C14H8S2 (space group P21/c, No. 14) | HLE17 (remark: doubtful) | hole effective mass (harmonic mean over directions): 5.351 m₀
BaPb3S4 (space group P4/mmm) | DFT-r2SCAN | hole effective mass (harmonic mean over directions): 0.187 m₀